Calculated properties

Crystal & System & Method & Remark & Result \\
\hline
amorphous In-Ga-Zn-O (In:Ga:Zn = 1:3:6) & O atom (of a hydroxyl; neighbours Ga at 1.89 Å (which has 4 O), Zn at 2.06 Å (4 O); H at 0.965 Å; 0.97 Å from the defect) at interstitial H (charge +1; as a hydroxyl; nearest metals Ga at 2.4 Å, Zn at 2.6 Å, Zn at 2.7 Å, Zn at 2.8 Å and Ga at 3.2 Å), spectral broadening 1 eV, measured ZnO peak used as the energy calibration standard & r2SCAN with half a core hole & such values missed their lab check; a learned potential made the glass & onset energy of the oxygen K-edge NEXAFS spectrum at the 0.25 Mb level 533.92 eV; centroid energy of the O K-edge absorption spectrum between 528 and 548 eV 540.24 eV; O K-edge NEXAFS peak position (1st of 2) 538.3 eV; photon energy of O K-edge absorption peak 2 of 2 542.4 eV \\
amorphous In2O3 & O atom (of a hydroxyl; neighbours In at 2.18 Å (which has 6 O), In at 2.18 Å (5 O), In at 2.57 Å (6 O); H at 0.970 Å; 0.97 Å from the defect) at interstitial H (charge +1; as a hydroxyl; nearest metals In at 2.6 Å, In at 2.6 Å, In at 2.8 Å, In at 2.8 Å and In at 3.5 Å), 1 eV broadening, energy scale calibrated to ZnO's measured peak & r2SCAN with half a core hole & such values missed their lab check; a learned potential made the glass & onset energy of the oxygen K-edge NEXAFS spectrum at the 0.25 Mb level 533.63 eV; centroid energy of the O K-edge absorption spectrum between 528 and 548 eV 539.43 eV; O K-edge NEXAFS peak position (1st of 2) 537.3 eV; photon energy of O K-edge absorption peak 2 of 2 540.6 eV \\
amorphous In-Ga-Zn-O (In:Ga:Zn = 4:1:1) & O atom (neighbours In at 2.00 Å (which has 5 O), In at 2.06 Å (6 O), In at 2.19 Å (5 O)), pristine structure from quench run 3, 1 eV line broadening, absolute energy scale set by the measured peak of ZnO & LAK with a full core hole on r2SCAN geometries & such values missed their lab check; a learned potential made the glass & onset energy of the oxygen K-edge NEXAFS spectrum at the 0.25 Mb level 531.02 eV; centroid energy of the O K-edge absorption spectrum between 528 and 548 eV 538.50 eV; O K-edge NEXAFS peak position (1st of 5) 532.5 eV; photon energy of O K-edge absorption peak 2 of 5 535.9 eV; O K-edge absorption peak energy (3rd of 5 peaks) 539.3 eV; photon energy of the 4th of 5 absorption maxima at the oxygen K edge 542.6 eV \\
amorphous InGaZnO4 (a-InGaZnO4) & O atom (neighbours Ga at 1.85 Å (which has 4 O), In at 2.15 Å (6 O), In at 2.37 Å (4 O), In at 2.44 Å (4 O); 3.06 Å from the defect) at an O vacancy (charge 0; the missing O was bonded to 2 In and 1 Zn; nearest metals In at 1.7 Å, In at 2.0 Å, Zn at 2.6 Å, Ga at 3.4 Å and Ga at 3.7 Å), spectral broadening 1 eV, measured ZnO peak used as the energy calibration standard & r2SCAN with a full core hole & such values missed their lab check; a learned potential made the glass & onset energy of the oxygen K-edge NEXAFS spectrum at the 0.25 Mb level 531.23 eV; centroid energy of the O K-edge absorption spectrum between 528 and 548 eV 538.14 eV; O K-edge NEXAFS peak position (1st of 4) 534.0 eV; photon energy of O K-edge absorption peak 2 of 4 536.6 eV; O K-edge absorption peak energy (3rd of 4 peaks) 539.7 eV; photon energy of the 4th of 4 absorption maxima at the oxygen K edge 544.8 eV \\
amorphous In-Ga-Zn-O (In:Ga:Zn = 5:1:3) & O atom (neighbours In at 2.11 Å (which has 6 O), In at 2.21 Å (6 O), In at 2.37 Å (6 O), In at 2.38 Å (5 O)), pristine structure from quench run 2, 1 eV line broadening, absolute energy scale set by the measured peak of ZnO & LAK with a full core hole on r2SCAN geometries & such values missed their lab check; a learned potential made the glass & onset energy of the oxygen K-edge NEXAFS spectrum at the 0.25 Mb level 531.23 eV; centroid energy of the O K-edge absorption spectrum between 528 and 548 eV 537.60 eV; O K-edge NEXAFS peak position (1st of 2) 532.8 eV; photon energy of O K-edge absorption peak 2 of 2 537.6 eV \\
amorphous In-Ga-Zn-O (In:Ga:Zn = 1:1:4) & O atom (neighbours Zn at 2.05 Å (which has 4 O), In at 2.06 Å (5 O), In at 2.12 Å (6 O), In at 2.16 Å (6 O)), pristine structure from quench run 4, 1 eV line broadening, absolute energy scale set by the measured peak of ZnO & LAK with a full core hole on r2SCAN geometries & such values missed their lab check; a learned potential made the glass & onset energy of the oxygen K-edge NEXAFS spectrum at the 0.25 Mb level 532.09 eV; centroid energy of the O K-edge absorption spectrum between 528 and 548 eV 538.62 eV; O K-edge NEXAFS peak position (1st of 3) 533.7 eV; photon energy of O K-edge absorption peak 2 of 3 537.4 eV; O K-edge absorption peak energy (3rd of 3 peaks) 541.9 eV \\
amorphous indium-zinc oxide (1:1 In:Zn) & O atom (neighbours Zn at 1.94 Å (which has 4 O), In at 2.09 Å (5 O), In at 2.24 Å (6 O), Zn at 2.27 Å (4 O); 1.68 Å from the defect) at an O vacancy (charge +2; the missing O was bonded to 1 In and 3 Zn; nearest metals Zn at 1.9 Å, In at 2.1 Å, Zn at 2.2 Å, Zn at 3.1 Å and Zn at 3.2 Å), spectral broadening 1 eV, measured ZnO peak used as the energy calibration standard & r2SCAN with half a core hole & such values missed their lab check; a learned potential made the glass & onset energy of the oxygen K-edge NEXAFS spectrum at the 0.25 Mb level 530.99 eV; centroid energy of the O K-edge absorption spectrum between 528 and 548 eV 538.31 eV; O K-edge NEXAFS peak position (1st of 3) 533.9 eV; photon energy of O K-edge absorption peak 2 of 3 537.8 eV; O K-edge absorption peak energy (3rd of 3 peaks) 541.5 eV \\
amorphous indium-zinc oxide (1:3 In:Zn) & O atom (neighbours Zn at 1.96 Å (which has 4 O), Zn at 1.99 Å (4 O), Zn at 2.06 Å (5 O), In at 2.12 Å (5 O)), pristine structure from quench run 2, 1 eV line broadening, absolute energy scale set by the measured peak of ZnO & r2SCAN with a full core hole & such values missed their lab check; a learned potential made the glass & onset energy of the oxygen K-edge NEXAFS spectrum at the 0.25 Mb level 531.66 eV; centroid energy of the O K-edge absorption spectrum between 528 and 548 eV 538.59 eV; O K-edge NEXAFS peak position (1st of 2) 535.2 eV; photon energy of O K-edge absorption peak 2 of 2 540.3 eV \\